DFT results

According to r²SCAN+rVV10, the (1-21) surface of Sr6Nb2O11 in P1 has a γ_surf of 1.16 J m-2.